Ru(0001) (clean surface), reaction Mo(NMe2)4 → Mo(NMe2)3* + NMe2* (Mo(NMe2)4 = tetrakis(dimethylamido)molybdenum), 1.01 nm² cell by optB88-vdW//r²SCAN+rVV10 (remark: not checked against measurements) → reaction energy with the products still adsorbed, referenced to the separated reactants -4.52 eV